Simulation summary

Al<sub>8</sub>BIr<sub>4</sub> (I4<sub>1</sub>/acd) by DFT (r2SCAN) => electrons per atom (filled shells, Ir 5d) 8.1, band centre from the Fermi level (filled shells, Ir 5d) -3.30 eV, electrons per atom (filled shells, Al 3p) 2.1, band centre from the Fermi level (filled shells, Al 3p) -3.85 eV, electrons per atom (filled shells, B 2p) 2.3, band centre from the Fermi level (filled shells, B 2p) -5.00 eV
Pr5Bi3 (P63/mcm) by r2SCAN+rVV10 (remark: 4f levels left out) => computed band gap with spin-orbit coupling 0.00 eV
Ca<sub>2</sub>Cu<sub>3</sub>Ge<sub>4</sub>Rh (P-4m2) by DFT (r2SCAN) => colour CIELAB (L*) 82, colour CIELAB (a*) 0.00, colour CIELAB (b*) 18, colour CIELAB (C*) 18
C6H12FeN8O8 (P-1) by r2SCAN+rVV10 shifted to the HSE06 gap => refractive index at long wavelengths 1.88, electronic permittivity 3.55, refractive index at 589 nm 2.02, birefringence at long wavelengths 0.641, birefringence at 589 nm 0.808, Abbe number 5.7
CoLa<sub>8</sub>Pt<sub>2</sub>Rh (P2/m) by DFT (r2SCAN) => states at the Fermi level 0.72 per eV per atom
LaMg<sub>4</sub>Rh (Pmma) by DFT (r2SCAN) => unscreened plasma energy of free electrons 3.50 eV, least unscreened plasma energy over polarisations 2.66 eV, lowest plasmon 10.91 eV, plasmonic quality −ε1/ε2 at 633 nm 0.67, sunlight absorbed by an opaque piece 35 %, daylight through a 10 nm film 34 %
C7H6BrN3O (P-1) by r2SCAN+rVV10 => bulk over shear modulus 2.42, longitudinal sound speed 3.53 km/s, transverse sound speed 1.82 km/s, mean sound speed 2.04 km/s, Debye temperature 279 K, minimum lattice thermal conductivity 0.84 W/(m K)
MnPt<sub>5</sub> (C2/m) by DFT (r2SCAN) => volume 15 Å³ per atom
barium gallate (C2) by DFT (r2SCAN) => bulk modulus 56 GPa
C<sub>2</sub>H<sub>7</sub>N<sub>5</sub>O<sub>4</sub> (P2<sub>1</sub>/c) by r2SCAN+rVV10 => electron density of states mass 17 m_e, effective density of conduction states at 300 K 1.8e+21 per cm³, distance to the next conduction band 0.00 eV, hole mass 13 m_e, hole density of states mass 12 m_e, effective density of valence states at 300 K 1.1e+21 per cm³
BaGdO3 (R-3c) by DFT (r2SCAN) => width of hyperbolic range 0.00 eV, mean interband ε2 from 800 to 2500 nm 9.3
NbO<sub>4</sub>V (P2<sub>1</sub>/c) by r2SCAN+U => quadrupole coupling size (V) 7.99 MHz, highest NQR line (V) 1.54 MHz
GaOF (Pmmn) by r2SCAN+rVV10 => mean electron mass 0.38 electron masses
N<sub>8</sub>Na<sub>4</sub>U<sub>3</sub>Zr (R-3m) by DFT (r2SCAN) => electron mass (in the ab plane) 12 m_e
AgMgO<sub>7</sub>P<sub>2</sub> (C2) by DFT (r2SCAN) => distance to the next valence band of its spin 0.17 eV
H<sub>9</sub>Li<sub>15</sub>N<sub>8</sub> (Pc) by DFT (r2SCAN) => mean Bader charge (Li) 0.87 e, mean Bader charge (N) -1.88 e, mean Bader charge (H) 0.23 e
Li<sub>3</sub>Na<sub>5</sub>O<sub>14</sub>Ti<sub>5</sub> (P1) by DFT (r2SCAN) => electron mass (at 5° from the normal to the bc plane) 4.8 m_e, electron mass (at 6° from [011]) 5.9 m_e, electron mass (at 13° from [01−1]) 14 m_e
HfMnSi (Pnma) by DFT (r2SCAN) => elastic constant (C11) 273 GPa, elastic constant (C12) 103 GPa, elastic constant (C13) 49.6 GPa, elastic constant (C22) 235 GPa, elastic constant (C23) 82.6 GPa, elastic constant (C33) 261 GPa
Cl<sub>3</sub>H<sub>2</sub>ILa<sub>2</sub> (P3m1) by r2SCAN+rVV10 => volume 24 Å³ per atom
Mn<sub>5</sub>O<sub>12</sub>Sn (C2/m) by r2SCAN+U+rVV10 => energy above hull 140 meV/atom, density 4.98 g/cm³, formation energy with spin-orbit coupling -1.734 eV/atom
K<sub>2</sub>S<sub>2</sub>SeTh (C2/m) by r2SCAN+rVV10 shifted to the HSE06 gap => onset of direct absorption at 1 per μm 3.81 eV, computed onset above band gap 0.15 eV, onset of direct absorption at 10 per μm 4.08 eV, direct absorption at 589 nm 0.00 per μm, efficiency of an ideal solar cell 0.5 μm thick by direct absorption 0.3 %
Ba5Ga5As (P-6m2) by DFT (r2SCAN) => states at the Fermi level per eV per atom of its element (Ba 5d) 0.32, states at the Fermi level per eV per atom of its element (Ga 4s) 0.020, states at the Fermi level per eV per atom of its element (Ga 4p) 0.15, states at the Fermi level per eV per atom of its element (As 4s) 0.007, states at the Fermi level per eV per atom of its element (As 4p) 0.026
BiHI<sub>3</sub>KO<sub>10</sub> (P-1) by DFT (r2SCAN) => mean electron mass 1.70 electron masses
K3Mg2VF9 (P-3m1) by r2SCAN+U => mean Bader basin volume (K) 17.4 Å³, mean Bader basin volume (Mg) 4.4 Å³, mean Bader basin volume (V) 9.9 Å³, mean Bader basin volume (F) 13.9 Å³